First-principles data

wurtzite AlN co-doped with Ca (16.7% of cation sites) and Zr (16.7% of cation sites), (0001)-oriented film at -1% biaxial strain, single Al32Ca8Zr8N48 special quasirandom structure, monodomain by DFT (LDA) (remark: not checked against measurements) → piezoelectric tensor component e33 1.83 C/m2, piezoelectric tensor component e31 -0.85 C/m2, piezoelectric tensor component e15 -0.45 C/m2, effective piezoelectric stress coefficient e31,f of a clamped film -1.86 C/m2
wurtzite AlN doped with 16.7% In on the cation sites, (0001)-oriented film at -1% biaxial strain, single Al40In8N48 special quasirandom structure, monodomain by r2SCAN+rVV10 (remark: not checked against measurements) → piezoelectric tensor component e33 1.21 C/m2, piezoelectric tensor component e31 -0.66 C/m2, piezoelectric tensor component e15 -0.42 C/m2, effective piezoelectric stress coefficient e31,f of a clamped film -1.00 C/m2
wurtzite Al0.75Sc0.25N doped with 4.17% La on the cation sites, zero stress, one Al34Sc12La2N48 special quasirandom structure (SQS), single-domain by DFT (r2SCAN) (remark: not checked against measurements) → piezoelectric tensor component e33 1.98 C/m2, piezoelectric tensor component e31 -0.66 C/m2, piezoelectric tensor component e15 -0.36 C/m2, effective piezoelectric stress coefficient e31,f of a clamped film -1.61 C/m2
Sc-substituted polar orthorhombic HfO2 with Sc on 6.25% of cation sites, having compensating vacancies on 1.56% and uncompensated vacancies on 1.56% of its O sites, cell and ions relaxed to zero stress, single Hf30Sc2O62 SQS cell, single-domain state, 1 along the long axis, 3 along P measured from the fluorite phase by r2SCAN+rVV10 (remark: not checked against measurements) → piezoelectric tensor component e33 -1.35 C/m2, piezoelectric tensor component e31 -1.29 C/m2, piezoelectric tensor component e32 -1.28 C/m2, piezoelectric tensor component e15 -0.18 C/m2, piezoelectric tensor component e24 0.64 C/m2
wurtzite GaN co-doped with Sr (4.17% of cation sites) and Sn (4.17% of cation sites), zero stress, one Ga44Sr2Sn2N48 special quasirandom structure (SQS), single-domain by DFT (r2SCAN) (remark: not checked against measurements) → piezoelectric tensor component e33 0.78 C/m2, piezoelectric tensor component e31 -0.40 C/m2, piezoelectric tensor component e15 -0.31 C/m2, effective piezoelectric stress coefficient e31,f of a clamped film -0.62 C/m2
HfO2:Al (Pca2₁, 12.5% cation-site substitution, 3.12% of O sites vacant for charge balance), ε_biax = 0%, (111) film, one Hf28Al4O62 SQS, monodomain, axes: 1 long, 3 along P (P = 0 in fluorite) by DFT (LDA) (remark: not checked against measurements; a more distorted form of the stress-free polar phase is lower) → piezoelectric tensor component e33 -2.09 C/m2, piezoelectric tensor component e31 -1.47 C/m2, piezoelectric tensor component e32 -1.48 C/m2, piezoelectric tensor component e15 -0.06 C/m2, piezoelectric tensor component e24 0.58 C/m2
wurtzite AlN co-doped with Ca (4.17% of cation sites) and Hf (4.17% of cation sites), zero stress, one Al44Ca2Hf2N48 special quasirandom structure (SQS), single-domain by DFT (r2SCAN) (remark: not checked against measurements) → piezoelectric tensor component e33 1.67 C/m2, piezoelectric tensor component e31 -0.60 C/m2, piezoelectric tensor component e15 -0.31 C/m2, effective piezoelectric stress coefficient e31,f of a clamped film -1.18 C/m2
O-deficient orthorhombic Pca2_1 Hf0.5Zr0.5O2 with uncompensated vacancies on 1.56% of the O sites, ε_biax = -2%, (111) film, one Hf16Zr16O63 SQS, monodomain, axes: 1 long, 3 along P (P = 0 in fluorite) by DFT (LDA) (remark: not checked against measurements) → piezoelectric tensor component e33 -2.36 C/m2, piezoelectric tensor component e31 -1.00 C/m2, piezoelectric tensor component e32 -1.67 C/m2, piezoelectric tensor component e15 -0.12 C/m2, piezoelectric tensor component e24 0.77 C/m2
wurtzite Zn0.67Mg0.33O doped with 16.7% Be on the cation sites, zero stress, one Zn24Mg16Be8O48 special quasirandom structure (SQS), single-domain by hybrid DFT (HSE06) (remark: not checked against measurements) → piezoelectric tensor component e33 1.29 C/m2, piezoelectric tensor component e31 -0.57 C/m2, piezoelectric tensor component e15 -0.38 C/m2, effective piezoelectric stress coefficient e31,f of a clamped film -1.20 C/m2
polar orthorhombic (Pca21) HfO2 with Al on 12.5% of the cation sites and compensating vacancies on 3.12% of the O sites, stress-free, one quasi-random Hf28Al4O62 cell, single domain, axis 1 the long one and 3 along the polarization as counted from fluorite by DFT (LDA) (remark: not checked against measurements; a more distorted form of the stress-free polar phase is lower) → piezoelectric tensor component e33 -2.09 C/m2, piezoelectric tensor component e31 -1.60 C/m2, piezoelectric tensor component e32 -1.53 C/m2, piezoelectric tensor component e15 -0.08 C/m2, piezoelectric tensor component e24 0.60 C/m2
wurtzite Al0.67Sc0.33N doped with 2.08% Lu on the cation sites, zero stress, one Al31Sc16LuN48 special quasirandom structure (SQS), single-domain by DFT (r2SCAN) (remark: not checked against measurements) → piezoelectric tensor component e33 2.45 C/m2, piezoelectric tensor component e31 -0.70 C/m2, piezoelectric tensor component e15 -0.23 C/m2, effective piezoelectric stress coefficient e31,f of a clamped film -2.26 C/m2
wurtzite AlN with Y on 8.33% of the cation sites, with the dopants filling adjacent basal planes in turn, stress-free, Al44Y4N48 cell, single domain by r2SCAN+rVV10 (remark: not checked against measurements) → piezoelectric tensor component e33 1.55 C/m2, piezoelectric tensor component e31 -0.57 C/m2, piezoelectric tensor component e15 -0.41 C/m2, effective piezoelectric stress coefficient e31,f of a clamped film -1.11 C/m2